Task: estimate the r2SCAN meta-GGA result for the 121Sb Mössbauer spectrum of Mg15Sb in P-6m2.
Answer: chemical isomer shift of antimony with respect to InSb -1.07 mm/s, signed quadrupole coupling constant (QCC) of Sb -2.54 mm/s, EFG tensor eigenvalue Vzz for Sb 5.80 ×10²¹ V/m² and Sb quadrupolar asymmetry parameter ηQ 0.00

Q: What does r2SCAN meta-GGA give for hexagonal Zr4InPN2 in P-6m2?
A: The shear elastic modulus is 99.5 GPa, the Young's modulus (Y) is 247 GPa, the Poisson's ratio is 0.24, the density ρ is 6.83 g/cc, the hydrostatic bulk modulus is 159 GPa and the universal elastic anisotropy index is 0.05.

Q: What does r²SCAN+rVV10 give for orthorhombic BaAgScTe3 in Cmcm?
A: The EFG tensor eigenvalue Vzz for Sc is 1.11 ×10²¹ V/m², the Sc quadrupolar asymmetry parameter ηQ is 0.49, the magnitude of the Sc quadrupole coupling constant is 5.90 MHz and the Sc NQR frequency ν_NQR (highest line) is 1.23 MHz.

Q: What does r2SCAN meta-GGA give for tetragonal Ni3CuAl4 in P4/mmm?
A: The density of states at the Fermi energy is 0.31 per eV per atom.

Task: estimate the r²SCAN+rVV10 result for monoclinic Rb3Al2P3 in P2_1/m.
Answer: electron band mass 0.70 m_e

Q: What does r2SCAN meta-GGA give for trigonal Zr2Cu4GaAl in P-3m1?
A: The colour parameter L* is 77, the a* coordinate in CIELAB color space is -1, the colour coordinate b* is 1 and the colour coordinate C* (CIELAB) is 1.

Q: What does r²SCAN+U give for cubic Rb2CoF6 in Fm-3m?
A: The electron density-of-states effective mass is 23 m_e, the conduction-band effective DOS at room temperature is 2.7e+21 per cm³, the energy offset of the next same-spin conduction band is 1.07 eV, the energy of the opposite-spin conduction band minimum above the CBM is 0.40 eV, the hole effective mass is 35 m_e and the hole DOS mass mdh is 25 m_e.

Task: estimate the r²SCAN+rVV10 result for rhombohedral Cs3Y3USe8 in R-3m.
Answer: U magnetic moment 1.98 μB

Task: estimate the r2SCAN meta-GGA result for orthorhombic K2Mg3SiP4 in C222.
Answer: average Bader charge of K 0.83 e, average Bader charge of Mg 1.61 e, average Bader charge of Si 1.64 e and average Bader charge of P -2.03 e

Task: estimate the r²SCAN+rVV10 result for triclinic C10H14B2Cl4N2O4Pt in P-1.
Answer: pressure coefficient of the band gap dE_g/dP 29.3 meV/GPa, computed bandgap volume deformation potential αV -0.42 eV, computed volume deformation potential of the minimum direct band gap -0.42 eV and hydrostatic bulk modulus 14.3 GPa

Task: estimate the HSE06 hybrid DFT result for Na2PtH6 in Fm-3m.
Answer: computed direct band gap 5.45 eV, computed E_gap with SO coupling 4.46 eV and computed Eg^dir (with SOC) 5.28 eV

Q: What does r2SCAN meta-GGA give for monoclinic Ti4Ta2In in C2/m?
A: The 5p-projected electron count per In site in the occupied bands is 2.7 and the occupied In 5p band centre relative to EF is -2.77 eV.

Task: estimate the r²SCAN+rVV10 result for monoclinic dysprosium bromide in C2/m.
Answer: formation enthalpy -2.13 eV per atom
Experimentally, DyBr3 (R-3) has a formation enthalpy of -833.8 kJ/mol (298 K).

Q: What does r2SCAN meta-GGA give for orthorhombic BaIr4Ge6 in Fmm2?
A: The 4p-projected electron count per Ge site in the occupied bands is 2.7 and the occupied Ge 4p band centre relative to EF is -4.05 eV.

Q: What does r²SCAN+rVV10 give for monoclinic RbHoBr4 in C2/c?
A: The formation enthalpy is -2.06 eV per atom.

Q: What does r2SCAN meta-GGA give for TaWC in P3m1?
A: The density of states at the Fermi energy is 0.32 per eV per atom.